optB88-vdW//rev-vdW-DF2 predicts that RuO2 adsorbed on Ru(0001) with an O precoverage of 9.8 nm⁻² (1.02 nm² cell) (remark: the same calculation in rev-vdW-DF2 missed its lab check on clean surfaces) has an Ead (negative = bound) of -3.77 eV and a ΔE_ads relative to the clean surface (positive = weaker adsorption) of 1.19 eV.